Calculated properties

Li2PtH4 (I4/mmm) by LDA → E_f -0.52 eV/atom
tetragonal TiNiAl2 (P4/mmm) by r2SCAN → phonon-limited in-plane resistivity ρab at 300 K 13.41 uOhm cm, ρc (phonon-limited, 300 K) 12.97 uOhm cm, total EPC strength λ 0.225, mean free path of electrons at 300 K 11.24 nm
CaFe2Al3 (P4/mmm) by r2SCAN → volume per atom 16.3 Å3/atom
monoclinic MgZn5CdSe7 (Cm) by LDA → volume per atom 22.9 Å3/atom
NaBeSb (P-6m2) by r2SCAN (remark: without LO-TO splitting) → maximum zone-center phonon frequency (no LO-TO splitting) 535 cm⁻¹
trigonal SrBi2O6 (P-31m) by SG4 → average high-frequency dielectric constant 4.388, n∞ (orientational average) 2.095
tetragonal ordered PbS0.25Se0.75 (P4/mmm) by r2SCAN → lowest zone-center optical phonon frequency (negative if imaginary) -43.29 cm⁻¹
orthorhombic LiAgSe (Cmme) by r2SCAN → E_f -0.77 eV/atom